Calculated properties

formula  space group  theory  theoretical band gap Eg [eV]
TlOCl  Pmmn  r2SCAN+rVV10  1.08